First-principles data

formula	symmetry	case	theory	remark	ΔEf [eV atom⁻¹]
PbSnSTe	Pmm2	-	PBE	-	-0.35
L10 NiPd	P4/mmm	1 + 1 superlattice	revPBE	doubtful: it includes the strain energy of another functional's geometry	0.07
Zr2Ta2Si3Ge	Pm	-	PBE	-	-0.37
TaNbN2	P-6m2	-	PET-OMat-S (machine-learned potential)	-	-1.18